| compound | symmetry | method | computed E_gap [eV] |
|---|---|---|---|
| rhombohedral ZnHg3SCl6 | R3 | DFT (r2SCAN) | 2.3 |